ordered Ba0.5Ca0.5Ga2 in #71 was studied in r2SCAN meta-GGA, where its ρλ along the worst axis equals 41.8 ×10⁻¹⁶ Ω m². InPuCl5 in #15 was studied in r2SCAN+rVV10 shifted to the HSE06 gap, where its calculated E_onset − E_g equals 0.08 eV, its direct absorption edge (α = 10 μm⁻¹) equals 1.47 eV, its α_direct at λ = 589 nm equals 9.9 per μm and its ideal solar cell efficiency η (thickness L = 0.5 μm, direct absorption) equals 30.2 %.